At the DFT-PBE level, NiAs-type RhBi (space group P63/mmc) shows a basal-plane resistivity scaling figure of merit (ρ0λ) of 8.650 10⁻¹⁶ Ω m² and a ρ × λ parallel to the c axis of 11.10 10⁻¹⁶ Ω m².